compound & space group & system & method & remark & average outward breathing displacement of the defect's nearest neighbours [Å] & maximum displacement of a host atom from its unrelaxed position [Å] \\
\hline
Tl₂MnSiSe₄ & I4̄2m & neutral silicon vacancy, 32-atom cell & r2SCAN & not the ground state & 0.232 & 0.543 \\